Computed values

Crystal & Space group & System & Method & Electron affinity χ [eV] \\
\hline
Mg$_{2}$SiO$_{4}$ (magnesium orthosilicate) & Fddd & (001) surface, slab thickness = 13.5 Å & HSE06 & 2.8 \\
Al4 As3 In1 Sb2 & Cm & (010) surface, slab thickness = 8.4 Å & rVV10 & 4.2 \\
Hf$_{3}$N$_{4}$ (hafnium(IV) nitride) & R$\bar{3}$m & (11$\bar{2}$0) surface, slab thickness = 8.5 Å & HSE06 & 2.0 \\
Cu2 Hf1 Se3 & C2/m & (110) surface, slab thickness = 3.7 Å & HSE06 & 4.1 \\